Calculated properties

Q: What does HSE06 give for Ca2NiN2 [I4/mmm]?
A: The net magnetic moment is 0.00 μB per atom.

Q: What does r²SCAN give for BaAu2GeSe4 [I222, orthorhombic]?
A: The formation energy is -0.80 eV per atom.

Task: estimate the MACE-MPA-0 (machine-learned potential) result for MgBeZn2Te4 [R3m] (-0.8% biaxial strain in the (10-10) plane).
Answer: energy relative to the unstrained cell 0.994 meV/atom and mean in-plane stress, positive in tension -0.687 GPa

Q: What does AM05 give for In2Ga3BSb6 [Pmm2]?
A: The formation energy is 0.07 eV per atom.

Q: What does WC give for BaIr2P2 [I4/mmm] (on the lattice of BaIr2As2)?
A: The density of states within about 0.2 eV of the Fermi level is 0.580 states/eV per atom.

Q: What does r²SCAN give for YSeO3F [P2_1/m, monoclinic] (+1.5% strain along [100], no Poisson relaxation)?
A: The calculated smallest direct gap is 4.621 eV.

Task: estimate the HSE12s result for FeB-type HfSi [Pnma, orthorhombic] (biaxially strained by +1.5% in the (100) plane, cell otherwise fixed).
Answer: density of states within about 0.2 eV of the Fermi level 0.183 states/eV per atom, energy relative to the unstrained cell 8.911 meV/atom and mean in-plane stress, positive in tension 5.376 GPa

Task: estimate the HSE06 result for HfIr2Cu [P4/mmm, tetragonal].
Answer: elastic constant C13 198.8 GPa, elastic constant C33 346.9 GPa, elastic constant C44 134.8 GPa, Poisson's ratio (Hill average) 0.299, longitudinal speed of sound in a polycrystal 4.716 km/s and transverse speed of sound in a polycrystal 2.524 km/s

Q: What does HISS give for Y2ZnNi3 [R-3m, rhombohedral]?
A: The calculated band gap is 0.00 eV.

Q: What does HSE06 give for ordered Ba0.5Ca0.5S2 [P2/c, monoclinic]?
A: The highest zone-centre vibration of the computed cell is 494.2 cm⁻¹.

Q: What does r²SCAN give for ordered AlP0.5Sb0.5 [R3m, rhombohedral] (P = 2 GPa) (remark: without LO-TO splitting)?
A: The highest zone-center phonon frequency is 450 cm⁻¹.

Task: estimate the HSE06 result for ZrPbO4 [I-4m2, tetragonal] (remark: doubtful: the cell and its end members may not have kept one structure).
Answer: energy of mixing from PbO2 and ZrO2 in the I41/amd structure 25.09 meV/atom